wurtzite MgTe(10-10) slab, thickness t = 15.8 Å by DFT-r2SCAN -> IP 6.1 eV
Ge3C (R3m), (11-20) surface, 3.7 Å film by DFT-PBE -> IP 4.6 eV